amorphous Ga-Zn oxide (Ga:Zn = 1:5), Ga atom (bonded to 5 O; to 4 O without the defect; 3.93 Å from the defect) at interstitial H (charge +1; as a hydroxyl; nearest metals Zn at 2.3 Å, Zn at 2.4 Å, Zn at 2.4 Å, Ga at 2.6 Å and Zn at 3.1 Å) by HSE06 on r²SCAN geometries (remark: such values missed their lab check; a learned potential made the glass; includes a lasting rearrangement of the glass) -> ⁷¹Ga quadrupolar coupling constant C_Q -22.2 MHz
amorphous gallium zinc oxide with an atomic Ga:Zn ratio of 2:1, Ga atom (bonded to 4 O; 3.34 Å from the defect) at an O vacancy with two H 3.4 and 5.8 Å away (charge +2; as one H on metal and a hydroxyl; the missing O was bonded to 2 Ga and 1 Zn; the metals nearest to the vacant site are Ga at 1.7 Å, Ga at 2.0 Å, Zn at 2.2 Å, Ga at 3.3 Å and Zn at 3.4 Å) by r²SCAN (remark: such values missed their lab check; a learned potential made the glass; includes a lasting rearrangement of the glass; the sign means little, as η is near 1) -> ⁷¹Ga quadrupolar coupling constant C_Q 17.3 MHz, electric field gradient asymmetry parameter 0.94
amorphous indium gallium oxide with an atomic In:Ga ratio of 2:1, Ga atom (bonded to 5 O; to 4 O without the defect; 3.05 Å from the defect) at an O vacancy (charge 0; the missing O was bonded to 2 In and 1 Ga; nearest metals Ga at 1.7 Å, In at 1.9 Å, In at 2.4 Å, In at 3.0 Å and Ga at 3.1 Å) by r²SCAN (remark: such values missed their lab check; a learned potential made the glass) -> ⁷¹Ga quadrupolar coupling constant C_Q -17.8 MHz, electric field gradient asymmetry parameter 0.35
amorphous gallium zinc oxide with an atomic Ga:Zn ratio of 1:1, Ga atom (bonded to 4 O; 3.38 Å from the defect) at an O vacancy holding one H (charge +1; as H on metal; the missing O was bonded to 2 Ga and 1 Zn; nearest metals Ga at 1.5 Å, Ga at 2.1 Å, Zn at 2.3 Å, Ga at 3.3 Å and Ga at 3.4 Å) by HSE06 on r²SCAN geometries (remark: such values missed their lab check; a learned potential made the glass; the sign means little, as η is near 1) -> ⁷¹Ga quadrupolar coupling constant C_Q 12.4 MHz
amorphous indium gallium oxide with an atomic In:Ga ratio of 1:5, Ga atom (with a share of the trapped electrons; neighbours O at 1.89, 2.00 and 2.04 Å; nearest metal Ga at 2.83 Å; 1.51 Å from the defect) at an O vacancy (charge 0; the missing O was bonded to 4 Ga; nearest metals Ga at 1.5 Å, Ga at 2.0 Å, Ga at 2.3 Å, Ga at 2.4 Å and Ga at 3.3 Å) by HSE06 on r²SCAN geometries (remark: such values missed their lab check; a learned potential made the glass) -> ⁷¹Ga quadrupolar coupling constant C_Q 27.4 MHz, electric field gradient asymmetry parameter 0.78
amorphous indium gallium oxide with an atomic In:Ga ratio of 1:2, Ga atom (bonded to 4 O at 1.84 to 1.99 Å), defect-free, melt-quenched sample 7 by r²SCAN (remark: such values missed their lab check; a learned potential made the glass) -> ⁷¹Ga quadrupolar coupling constant C_Q 25.5 MHz, electric field gradient asymmetry parameter 0.08
In-Ga-Zn oxide (amorphous, 1:1:4 metal atomic ratio), Ga atom (bonded to 4 O; 3.97 Å from the defect) (the lower in coupling of 2 such) at an O vacancy with one H 4.2 Å away (charge -1; as H on metal; the missing O was bonded to 4 Zn; the metals nearest to the vacant site are Zn at 1.5 Å, Zn at 1.7 Å, In at 2.1 Å, Zn at 2.7 Å and Zn at 3.3 Å) by LAK on r²SCAN geometries (remark: such values missed their lab check; a learned potential made the glass; it may ionize in a larger cell; metals trap two of the electrons, and in HSE06 such forms are almost never as stable as charge +1) -> ⁷¹Ga quadrupolar coupling constant C_Q 8.9 MHz
amorphous Ga2O3, Ga atom (bonded to 4 O; 3.58 Å from the defect) at an O vacancy (charge +2; the missing O was bonded to 3 Ga; nearest metals Ga at 1.6 Å, Ga at 2.0 Å, Ga at 2.1 Å, Ga at 3.6 Å and Ga at 3.6 Å) by LAK on r²SCAN geometries (remark: such values missed their lab check; a learned potential made the glass; includes a lasting rearrangement of the glass) -> ⁷¹Ga quadrupolar coupling constant C_Q 10.3 MHz
In-Ga-Zn oxide (amorphous, 1:4:1 metal atomic ratio), Ga atom (bonded to 4 O at 1.80 to 1.90 Å) (the higher in coupling of 2 such), defect-free, melt-quenched sample 8 by r²SCAN (remark: such values missed their lab check; a learned potential made the glass) -> ⁷¹Ga quadrupolar coupling constant C_Q 25.4 MHz, electric field gradient asymmetry parameter 0.23
amorphous In-Ga-Zn oxide (In:Ga:Zn = 1:1:2), Ga atom (with a share of the trapped electrons; neighbours O at 1.87, 1.90 and 1.90 Å; nearest metal Zn at 2.42 Å; 1.63 Å from the defect) at an O vacancy with one H 3.4 Å away (charge -1; as H on metal; the missing O was bonded to 1 Ga and 3 Zn; the metals nearest to the vacant site are Zn at 1.5 Å, Ga at 1.6 Å, Zn at 2.8 Å, Zn at 3.3 Å and Zn at 3.4 Å) by r²SCAN (remark: such values missed their lab check; a learned potential made the glass; metals trap two of the electrons, and in HSE06 such forms are almost never as stable as charge +1) -> ⁷¹Ga quadrupolar coupling constant C_Q -19.7 MHz, electric field gradient asymmetry parameter 0.68
In-Ga-Zn oxide (amorphous, 2:3:1 metal atomic ratio), Ga atom (bonded to 4 O; 3.56 Å from the defect) at interstitial H (charge -1; as H on metal; nearest metals Zn at 1.7 Å, Zn at 2.0 Å, In at 2.4 Å, In at 2.8 Å and Ga at 3.6 Å) by HSE06 on r²SCAN geometries (remark: such values missed their lab check; a learned potential made the glass; usually not the lowest form at this charge; includes a lasting rearrangement of the glass) -> ⁷¹Ga quadrupolar coupling constant C_Q -18.2 MHz
In-Ga-Zn oxide (amorphous, 1:3:2 metal atomic ratio), Ga atom (bonded to 4 O at 1.80 to 1.91 Å), defect-free, melt-quenched sample 8 by HSE06 on r²SCAN geometries (remark: such values missed their lab check; a learned potential made the glass) -> ⁷¹Ga quadrupolar coupling constant C_Q 22.3 MHz